First-principles data

According to PBEsol+DMFT, a (11-20) slab of SrCoNi2 in R-3m (4.0 Å thin film) has a largest lasting moment of a d shell in the paramagnet of 1.629 μB and a largest instantaneous moment of a d shell of 1.829 μB.